Calculated properties

thermal ALD of Pt on Pt(111) from Pt(acac)2, then O2, doses: 10 Pa for 2 s then 100 Pa for 10 s, with 5 s purges, acac: acetylacetonate
functional: a mean-field microkinetic model on optB88-vdW//rev-vdW-DF2 (worse than guessing on published processes)
remark: this model missed its lab check; the model has no sink for the precursor's carbon, so any that stays limits growth; self-limited growth, with solid C favoured
net number of Pt atoms deposited per unit area per cycle at 200 °C: 2.4 atoms/nm²

thermal ALD of PtSi on Si-terminated PtSi(011) (axes b < a < c) from Pt(CH3)3Cp, then SiH4, then H2, doses: 10 Pa for 2 s then 100 Pa for 10 s then 100 Pa for 10 s, with 5 s purges
functional: a mean-field microkinetic model on rev-vdW-DF2 (worse than guessing on published processes)
remark: this model missed its lab check; the model has no sink for the precursor's carbon, so any that stays limits growth; saturation is unsure, as dense layers rebuild the surface; no growth of PtSi; that may be false, as this functional puts deposition too far uphill
net number of Pt atoms deposited per unit area per cycle at 100 °C: 0.00 atoms/nm²
net number of Si atoms deposited per unit area per cycle at 100 °C: 0.00 atoms/nm²